First-principles data

When a single Zr adatom at a B step (with a triangular microfacet) of Rh(111) is calculated with GGA-PBEsol, the energy at the step's foot relative to the terrace is -0.834 eV.